DFT results

crystal, space group, theory, remark, electron effective mass m* [m₀]
SrMgTe2, R-3m, HSE06, -, 0.33
Ba4SrO5, I4/m, r²SCAN, doubtful, 0.52
BaSrCdAs2, Cmc21, TASK, -, 0.23
MgTl2Cl4, C2/m, TASK, -, 0.85
BiGaO3, R-3, r2SCAN+D3(BJ), -, 0.95
In4Al3P6As, R3m, HSE06, -, 0.38
Pb6STe5, P-3m1, LDA, doubtful, 0.11
TiSn2S3Se3, P3m1, r2SCAN+D3(BJ), -, 0.78
CsRbK2OI2, I4mm, HSE06, -, 0.36
Sn2Cd2SeTe3, Pm, r2SCAN+rVV10, -, 0.24
In2GaAlSb4, Amm2, r²SCAN, doubtful: the gap is so narrow that the bands may be inverted, 0.03
BaCa2F6, Immm, PBEsol, -, 0.53
Ba2AgP, R-3m, PBEsol, -, 0.28
CaGeSeO6, P312, SOGGA11, -, 0.87
BeZn2S2Se, P3m1, r²SCAN, -, 0.21
CuHg2GaS4, I-42m, HSE06, -, 0.12